Compound & Symmetry & System & Theory & Result \\
\hline
double perovskite La$_2$CoPtO$_6$ & - & neutral hydrogen in an interstitial position, 40-site supercell & PBEsol & net magnetic moment of the simulation cell (spin only) 11 μ_B; maximum site-projected spin moment 2.237 μ_B \\
BaSrMg2Si2 & P4mm & neutral Sr-on-Mg antisite, 24-atom cell & LDA & near-Fermi-level density of states (DOS, window half-width ≈ 0.4 eV) 0.191 states/eV per atom \\